ScCsTe2O8 [P-3m1, #164], lattice fixed to that of ScCsSe2O8; HSE06; average electron effective mass 0.55 m_e
Li2PbSn [F-43m, #216]; PBEsol; lowest q = 0 optical phonon frequency ν_opt (minus sign if imaginary) 91.94 cm^-1
CuMnO2 [P-1, #2]; LDA; calculated electronic band gap 0.60 eV
Hf4CrCN4 [I4mm, #107]; HSEsol; calculated electronic band gap 0.00 eV
LaMnIn5 [P4/mmm, #123], -0.5% (100) biaxial strain; WC; near-Fermi-level density of states (DOS, window half-width ≈ 0.2 eV) 0.600 states/eV per atom; spin polarisation in the vicinity of the Fermi level -26.55 %; largest atomic spin magnetic moment 2.989 μB
GeBiSbTe4, ultrathin sheet, isotropic in-plane strain of +1.2%; HSE06 (remark: doubtful); IP 5.55 eV
In2Al5P5Sb2 [R3m, #160]; HSE06; calculated electronic band gap 0.95 eV
HfZr3O8 [P-4m2, #115]; MACE-MPA-0 (machine-learned potential); heat of formation -3.54 eV per atom